DFT results

With r2SCAN, we obtain for interstitial N next to interstitial N in wurtzite AlN in P63mc (in its lowest form at each charge) (remark: not checked against measurements) a minimum principal component of the elastic dipole tensor, charge state +2, Fermi level at the valence band maximum (positive for expansion) of 16.0 eV, an intermediate principal double-force moment of the defect (elastic dipole, positive = expansive), charge +2, Fermi level at the top of the valence band of 24.5 eV and a P_max(q = +2, E_F = E_VBM), largest eigenvalue of the elastic dipole tensor (positive = expansion) of 34.2 eV.
With PBE0-D3(BJ)//ωB97X-D3(BJ), we obtain for the gas-phase dissociative ionization e⁻ + NtBu → tBu⁺ + N + 2 e⁻ (parent molecule: tert-butylnitrene) (remark: not checked against measurements) a reaction threshold energy from thermochemistry at 0 K of 9.85 eV.
Calculations on the isolated neutral F–Sn diatomic system (lowest state found, referenced to the free atoms) with scalar-relativistic MP2 (remark: not checked against measurements) yield an interatomic potential at 1.1 Å of 42.90 eV, an interatomic potential at 1.2 Å of 23.53 eV, an interatomic potential at 1.3 Å of 11.48 eV, an interatomic potential at 1.4 Å of 4.145 eV, an interatomic potential at 1.5 Å of -0.234 eV and an interatomic potential at 1.6 Å of -2.774 eV.
Calculations on the gas-phase dissociative ionization e⁻ + Ru(C2Me2)(CO)4 → Ru(CO)4 + MeC≡CMe⁺ + 2 e⁻ (C2Me2: 2-butyne) with r2SCAN-D4//ωB97X-D3(BJ) (remark: not checked against measurements) yield a reaction threshold energy from thermochemistry at 0 K of 10.11 eV.